Simulation summary

Compound & Space group & Functional & Cell volume per atom [Å3/atom] \\
\hline
RhCuAl₄ & I422 & AM05 & 15 \\